Calculated properties

With rMS-RPBEl, we obtain for SrYB2O6 (R-3, #148) an E_form of -2.62 eV per atom.